Simulation summary

compound	space group	case	functional	remark	result
the second transition state in the aqueous cleavage of the Si-Si bond of Si(OH)3-Si(SiH3)3 (a cluster model of silicon) by HF2⁻	-	3 further explicit waters, etchant at 1 mol/L, associative path; at this point: Si-Si breaks	ωB97M-V/SMD//B3LYP-D4	-	Si-Si Wiberg bond order (bond to the leaving group) 0.25; intrinsic atomic orbital charge on the central Si 1.90 e; intrinsic atomic orbital charge on the leaving Si -0.55 e
amorphous ternary oxide containing gallium and zinc in a mole ratio of 2 to 1	-	O atom (bonded to 1 Ga and 2 Zn; 2.58 Å from the defect) at an O vacancy holding two H (charge 0; as two H on metals; the missing O was bonded to 3 Ga; nearest metals Ga at 1.8 Å, Ga at 2.1 Å, Ga at 2.2 Å, Zn at 3.4 Å and Ga at 3.5 Å)	LAK on r²SCAN geometries	such values missed their lab check; a learned potential made the glass	quadrupole coupling C_Q of ¹⁷O 5.19 MHz
amorphous In-Ga-Zn oxide (In:Ga:Zn = 2:1:2)	-	O atom (bonded to 2 In and 1 Zn; 2.98 Å from the defect) at an O vacancy holding one H (charge -1; as H on metal; the missing O was bonded to 3 In and 1 Zn; nearest metals In at 1.8 Å, In at 2.2 Å, Zn at 2.2 Å, In at 2.3 Å and Zn at 3.7 Å)	r²SCAN	not checked against measurements; a learned potential made the glass; it may ionize in a larger cell; metals trap two of the electrons, and in HSE06 such forms are almost never as stable as charge +1; without the cell's charged background, about 0.2 eV higher per unit of positive charge; with the core hole its sign may differ	initial-state O 1s binding-energy shift (relative to its element's mean in the defect-free film) -0.16 eV; initial-state O 1s binding-energy shift (relative to the same atom without the defect) 0.14 eV
the transition state of the gas-phase protolysis TaH2Cp2Cl + HCl → TaHCp2Cl2 + H2	-	singlet path	ωB97X-D3(BJ)	-	Ta-H distance (breaking bond) 2.03 Å; Ta-H Mayer bond order (breaking bond) 0.32; H-Cl distance (breaking bond) 1.83 Å; H-Cl Mayer bond order (breaking bond) 0.20; Ta-Cl distance (forming bond) 3.02 Å; Ta-Cl Mayer bond order (forming bond) 0.47
Si-O bond breaking by aqueous NH₄⁺ HF₂⁻ etchant in the Si(CH₃)₂(OH)-OSiH₃ cluster model of low-k carbon-doped oxide	-	microsolvated by 3 additional H2O, c(preassociated etchant) = 1 mol/L, associative path	r²SCAN-D4/SMD//B3LYP-D4	this method missed its lab check	Gibbs energy barrier at 25 °C (largest rise from the reactants or any minimum reached first) 69.8 kJ/mol; log10 of the Eyring rate per bond in s⁻¹ (25 °C, 1 mol/L of preassociated etchant) 0.6
bare GaP(110)	-	etch step CH2F2(g) → CH2F (on 1 P) + F (on 1 Ga) (CH2F2 breaking its C-F bond), 1.25 nm² cell	r²SCAN+rVV10	not checked against measurements	adsorption energy before reaction (negative if bound) -0.41 eV; reaction energy (from the separated reactants to the product) -1.33 eV
diamond(111), with one H on each top C atom	-	etch step (*C)3CH + HCl(g) → (*C)3CCl + H2(g) (HCl replacing H), 0.88 nm² cell	r²SCAN+rVV10	not checked against measurements	adsorption energy before reaction (negative if bound) -0.15 eV; reaction energy (from the separated reactants to the separated products) 0.60 eV; reaction energy (from the separated reactants to the adsorbed products, before desorption) 0.55 eV; desorption energy of the gaseous product 0.05 eV
BaTiO₃–BaZrO₃ perovskite superlattice with (110) orientation	-	2 and 2 cation planes in turn, stress-free, space group Pma2	PBEsol	not checked against measurements	lowest zone-center optical phonon (40-atom cell, no LO-TO splitting) 76 cm-1; highest zone-center optical phonon (40-atom cell, no LO-TO splitting) 802 cm-1
gallium(III) nitride	-	(Ca_Ga–P_N) defect complex, net spin moment: 1 μB for charge 0, 0 μB for charge -1	HISS	the pair isn't bound at some charges; such barriers missed their lab check, and real ones can be far lower	classical capture barrier from the configuration-coordinate curves (electron capture at charge 0) 1.65 eV; Marcus capture barrier (electron capture at charge 0) 1.66 eV; Marcus capture barrier (hole capture at charge -1) 0.30 eV
the aqueous cleavage of the Si-C bond of SiF3-CH=CH2 (a cluster model of a low-k film, as made or after a plasma) by HF	-	3 further explicit waters, etchant at 1 mol/L, associative path	r²SCAN-D4/SMD//B3LYP-D4	this method missed its lab check	Gibbs energy of the reactant complex relative to the separated reactants (25 °C) 31.6 kJ/mol; Gibbs energy of the intermediate relative to the separated reactants (adduct, 25 °C) 9.6 kJ/mol; Gibbs energy of the second transition state relative to the separated reactants (Si-C breaks and 2 H transfers, 25 °C) 86.1 kJ/mol; Gibbs energy of the product complex relative to the separated reactants (25 °C) -82.4 kJ/mol
α-quartz silicon dioxide	No. 154	(Mg_Si–S_O) defect complex, most stable configuration of each charge state	r²SCAN	not checked against measurements	relaxation volume (charge -2, Fermi level at the valence band top) 36.2 Å³; relaxation volume (charge -2, Fermi level at the conduction band bottom) 6.3 Å³; slope of the formation energy with tensile biaxial strain in the (001) plane (charge -2, Fermi level at the valence band top) -175 meV/%; slope of the formation energy with tensile strain under uniaxial stress along [100] (charge -2, Fermi level at the valence band top, minimum over orientations) -118 meV/%; slope of the formation energy with tensile strain under uniaxial stress along [100] (charge -2, Fermi level at the valence band top, maximum over orientations) -15 meV/%
gas-phase reaction RuCl₂(CO)₃ + N₂H₄ → Ru(NH₂NH)Cl(CO)₃ + HCl	-	-	CCSD(T)//ωB97X-D3(BJ)	the same calculation in ωB97M-V missed its lab check on activation energies; its basis overbinds saddles with such heavy atoms, so the barrier is probably too low	transition-state enthalpy at 298 K (relative to the separated reactants, singlet path, step 2 of 2) -68.4 kJ/mol
osmium	No. 194	dissolved Mn	PBEsol on r²SCAN geometries	the same calculation in r2SCAN missed its lab check on differences between solutes	equilibrium activation energy of diffusion by vacancies, from its most stable site 6.52 eV
aluminum-doped Hf₀.₂₅Zr₀.₇₅O₂, monoclinic P21/c polymorph, 12.5% cation-site substitution, 3.12% of O sites vacant as compensation	-	unstressed, disorder represented by a single Zr₂₁Hf₇Al₄O₆₂ quasirandom cell	HSE06	not checked against measurements	computed band gap (counting any defect levels) 5.3 eV
amorphous ternary oxide containing gallium and zinc in a mole ratio of 1 to 5	-	O atom (neighbours Ga at 1.85 Å (which has 5 O), Zn at 1.89 Å (4 O), Zn at 1.97 Å (4 O), Zn at 2.14 Å (4 O)), pristine, quenched model 6, 1 eV broadening, energies calibrated against the measured ZnO peak	LAK with a full core hole on r²SCAN geometries	such values missed their lab check; a learned potential made the glass	onset of the O K-edge absorption (where the cross-section reaches 0.25 Mb) 532.58 eV; centroid of the O K-edge absorption (over 528 to 548 eV) 538.80 eV; peak energy of the O K-edge absorption (1st of 2 peaks) 535.5 eV; peak energy of the O K-edge absorption (2nd of 2 peaks) 540.5 eV
hydroxylated m-HfO₂(1̄11) slab with 2.3 singly coordinated and 2.3 bridge-bonded OH groups per nm² of surface	-	surface Hf atom (bonded to 6 O, and to Cl of the adsorbate; 2.0 Å below the adsorbate-free surface's top heavy atom; one of 3 alike) beside the adsorbed product of the step O-H* + WCl5 → O-WCl4* + HCl, surface coverage 0.76 nm⁻²	PBEsol ΔSCF on r²SCAN+rVV10 geometries	its lab check passed, but had no case like this; its calibration, in a metal, may not carry over; the product may have lower forms; less sure for a transition metal in a compound	core-level Hf 4f7/2 binding energy (from the vacuum level of the adsorbate-free surface, calibrated to one measured line) 21.09 eV
NiAl3	Pnma	cementite-type structure, axes c < a < b, in shear on (110) along [001], other stresses relaxed	r²SCAN	-	true shear stress (at 13.1% shear strain) 8.27 GPa
gas-phase dissociation Pt(CO)3(PMe3) → Pt(CO)2(PMe3) + CO	-	-	B2GP-PLYP-D3(BJ)//ωB97X-D3(BJ)	not checked against measurements	bond dissociation energy at 0 K 0.88 eV
amorphous InGaZnO₄	-	Ga atom (bonded to 5 O; to 4 O without the defect; 3.21 Å from the defect) at an O vacancy with one H 2.6 Å away (charge -1; as H on metal; the missing O was bonded to 1 In, 1 Ga and 1 Zn; the metals nearest to the vacant site are In at 1.5 Å, Ga at 1.6 Å, Ga at 2.6 Å, Ga at 3.5 Å and Ga at 3.6 Å)	r²SCAN	not checked against measurements; a learned potential made the glass; the structure isn't a minimum in HSE06; metals trap two of the electrons, and in HSE06 such forms are almost never as stable as charge +1; without the cell's charged background, about 0.2 eV higher per unit of positive charge; with the core hole its sign may differ	initial-state Ga 1s binding-energy shift (relative to its element's mean in the defect-free film) -0.50 eV; initial-state Ga 1s binding-energy shift (relative to the same atom without the defect) -0.58 eV
ordered Hf₀.₅Zr₀.₅O₂	No. 7	N_O center, 2Hf+2Zr-coordinated O site (mean 2.19 Å), net spin polarization 1 μB in the 0 charge state and 0 μB in the -1 charge state, 0 state taken in its metastable configuration	HISS	one charge is never the lowest (negative U); such barriers missed their lab check, and real ones can be far lower	classical capture barrier from the configuration-coordinate curves (electron capture at charge 0) 1.66 eV; Marcus capture barrier (electron capture at charge 0) 1.68 eV
reaction Hf(MeCp)(NH)* → Hf(MeCp)N* + H* on Hf/N-terminated HfN(100)	-	-	optB88-vdW//rev-vdW-DF2	the same calculation in rev-vdW-DF2 missed its lab check; the barrier may be too low, as DFT didn't follow the whole path	activation barrier from the adsorbed reactant 1.03 eV
Si(CH₃)₄ + N₂H₄ → Si(CH₃)₃(NHNH₂) + CH₄ protolysis transition state in the gas phase	-	reaction path with spin multiplicity 1	ωB97X-D3(BJ)	-	H-C distance (forming bond) 1.67 Å; H-C Mayer bond order (forming bond) 0.32
Ti in place of Al at the Al₃Sc(111)/AlN(0001̄) (wurtzite, N-terminated) coincidence interface	-	1.16 nm² of interface per solute atom, surface cell ratio 4:13, relative rotation 13.9°, residual AlN strain 3.2% / 3.2%	PBEsol	not checked against measurements; an idealized interface, with no sites tried inside the AlN	segregation energy from a substitutional site in bulk Al3Sc (negative if bound) (most stable site) -1.15 eV
amorphous ternary oxide containing indium and zinc in a mole ratio of 2 to 1	-	In atom (bonded to 6 O; 3.75 Å from the defect) at an O vacancy holding one H (charge -1; as H on metal; the missing O was bonded to 3 In; nearest metals In at 1.7 Å, In at 2.3 Å, In at 2.5 Å, In at 3.0 Å and In at 3.0 Å)	r²SCAN	such values missed their lab check, which had only other elements; a learned potential made the glass; the structure isn't a minimum in HSE06; it may ionize in a larger cell; metals trap two of the electrons, and in HSE06 such forms are almost never as stable as charge +1	quadrupole coupling C_Q of ¹¹⁵In 146 MHz; field-gradient asymmetry η 0.42